* CaInO₂I [C2/m]: r²SCAN+D3(BJ)-ATM E_f -2.2 eV atom⁻¹
* Nb2Te [P4/nmm]: PET-OMAD-S (machine-learned potential) (remark: doubtful: it includes the strain energy of another functional's geometry) E_f -0.3 eV atom⁻¹
* Al₂BP₃ [P3m1]: GW (G0W0@HSE06) calculated Eg 2.1 eV
* Be₂Mg₂SeTe₃ [P4̄m2], lattice fixed to that of Be₂Mg₂STe₃: hybrid DFT (HSE06) mean NN distance 2.498 angstrom, average distance from the Se site to its 4 nearest neighbors 2.334 angstrom